DFT results

alpha-alumina (space group R-3c), C_O-Ga_Al pair, defect charge of -2
functional: r²SCAN
Bader charge of Al (one atom 0.9 Å from the defect's centre): 2.46 e
Bader charge of O (one atom 1.5 Å from the defect's centre): -1.65 e
Bader charge of O (one atom 2.1 Å from the defect's centre): -1.70 e
Bader charge of Al (one atom 2.2 Å from the defect's centre): 2.49 e
Bader charge of O (one atom 2.3 Å from the defect's centre): -1.65 e
Bader charge of Al (one atom 2.6 Å from the defect's centre): 2.48 e

wurtzite aluminum nitride, V_Al-V_N pair, charge 0, atom: Al with 3 N at 1.80 to 1.82 Å, 2.3 Å from the defect
functional: r²SCAN
Bader charge of Al (ground state): 2.32 e
change in the Bader charge of Al (from the perfect crystal): -0.08 e